Computed values

| Formula | Space group | Functional | Lowest optical-branch frequency at the BZ center (negative for an imaginary mode) [1/cm] |
|---|---|---|---|
| ordered In$_{0.6}$Al$_{0.4}$As$_{0.4}$Sb$_{0.6}$ | R3m | PET-OMAD-S (machine-learned potential) | 28.01 |
| CsGeH | P21/m | PET-MAD-S 1.6 (machine-learned potential) | 47.51 |
| RbBiV2O6 | I-42m | PET-OMat-S (machine-learned potential) | -621.4 |
| Na$_{2}$LaSbSe$_{4}$ | P2/m | PBEsol | 39.37 |